Computed values

Formula; Symmetry; Theory; net magnetic moment μ [μB/atom]
thorium nickel boride (ThNi₂B₂); I4/mmm, No. 139; r²SCAN; 0.00
Th₃PN₃; R3̄, No. 148; r²SCAN; 0.00
Ti-Ga-Al compound Ti₄GaAl₅; P4/m, No. 83; r²SCAN; 0.00
lanthanum germanide (La₃Ge₇); Cmmm, No. 65; r²SCAN; 0.00